Simulation summary

Formula & System & Method & Remark & Segregation energy from the film's middle (negative if favorable) [eV per La] \\
\hline
free-standing ($\bar{1}$11) slab of monoclinic (P21/c) HfO$_{2}$ with 6 cation layers & bare, doped with 1 La for Hf and 1 interstitial H per 44 Å² cell, dopants in the outermost cation layer & r2SCAN on r2SCAN+rVV10 geometries & the same calculation in r2SCAN+rVV10 missed its lab check & -2.950 \\
Pca2_1 Hf$_{0.5}$Zr$_{0.5}$O$_{2}$ (100) slab in vacuum (6 cation layers) & polar axis c, Hf and Zr in alternate planes, 1×2 cell, bare, doped with 2 La for Hf and 1 O vacancy per 51 Å² cell, dopants in the outermost cation layer at the face with the lower vacuum level before doping & LDA on r2SCAN+rVV10 geometries & the same calculation in r2SCAN+rVV10 missed its lab check; the doped film is only metastable; the doped film is only metastable with the dopants in the middle & -1.390 \\
unsupported 6-cation-layer ZrO$_{2}$ (101) slab cleaved from the tetragonal P42/nmc phase & indexing cell: 3.6 × 3.6 × 5.2 Å, surfaces: bare, defects per 45 Å² cell: 2 La_Zr and 1 V_O, dopant position: outermost cation layer & r2SCAN on r2SCAN+rVV10 geometries & the same calculation in r2SCAN+rVV10 missed its lab check; the doped film is only metastable with the dopants in the middle & -1.048 \\